According to HSE06, TaNbW₂Co₁₂ (Fmm2, #42) (remark: doubtful: it includes the strain energy of another functional's geometry) has an energy of mixing ΔE_mix (reference states: TaWCo₆ and NbWCo₆, both in space group Pmm2) of -0.137 meV atom⁻¹.